Within GGA-PBEsol, Hf2MoPd (Fm-3m) is found to have an elastic tensor component C44 of 74.41 GPa, a free-carrier plasma energy averaged over all directions of 3.732 eV, a ⟨ρλ⟩ (orientational average) of 17.88 10⁻¹⁶ Ω m², a Poisson's ratio ν_H in the Hill approximation of 0.309, a polycrystalline longitudinal sound velocity of 4.580 km/s and a transverse elastic wave velocity in the polycrystal of 2.406 km/s.
Within PET-OMat-S (machine-learned potential), tetragonal CuRh2Nb (P4/mmm) is found to have an elastic tensor component C44 of 100.6 GPa, a Poisson's ratio ν_H in the Hill approximation of 0.302, a polycrystalline longitudinal sound velocity of 5.729 km/s, a transverse elastic wave velocity in the polycrystal of 3.051 km/s and an elastic Debye temperature θ_D of 417.0 K.
rhombohedral Al4ZnMgO8 (R3m) was studied in PET-MAD-S 1.6 (machine-learned potential), where its elastic tensor component C44 equals 99.04 GPa, its Poisson's ratio ν_H in the Hill approximation equals 0.255, its polycrystalline longitudinal sound velocity equals 9.178 km/s, its transverse elastic wave velocity in the polycrystal equals 5.266 km/s and its elastic Debye temperature θ_D equals 826.1 K.
trigonal Mo2V (P-3m1) was studied in PET-OMat-S (machine-learned potential), where its elastic tensor component C44 equals 101.4 GPa, its Poisson's ratio ν_H in the Hill approximation equals 0.339, its polycrystalline longitudinal sound velocity equals 6.177 km/s, its transverse elastic wave velocity in the polycrystal equals 3.047 km/s and its elastic Debye temperature θ_D equals 413.2 K.